First-principles data

| crystal | space group | method | result |
|---|---|---|---|
| Li4HfS4 | No. 121 | WC | elastic constant C13 16.75 GPa; elastic constant C33 26.36 GPa; elastic constant C44 9.25 GPa; ν (Hill average) 0.287; polycrystalline longitudinal sound velocity 3.790 km/s; transverse sound velocity v_t of the polycrystalline aggregate 2.070 km/s |
| ordered Ba0.5Sr0.5In | No. 160 | r2SCAN meta-GGA | elastic constant C13 12.89 GPa; elastic constant C33 17.22 GPa; elastic constant C44 18.06 GPa; ν (Hill average) 0.231; polycrystalline longitudinal sound velocity 2.701 km/s; transverse sound velocity v_t of the polycrystalline aggregate 1.597 km/s |
| In2BiSe | P4/mmm | HSE06 hybrid DFT | elastic constant C13 20.37 GPa; elastic constant C33 119.2 GPa; elastic constant C44 19.55 GPa; ν (Hill average) 0.285; polycrystalline longitudinal sound velocity 3.367 km/s; transverse sound velocity v_t of the polycrystalline aggregate 1.845 km/s |
| Fe9Co2Mn | P4/mmm | r2SCAN meta-GGA | elastic constant C13 143.9 GPa; elastic constant C33 244.2 GPa; elastic constant C44 121.0 GPa; maximum local spin moment 3.445 μB; ν (Hill average) 0.289; polycrystalline longitudinal sound velocity 6.078 km/s |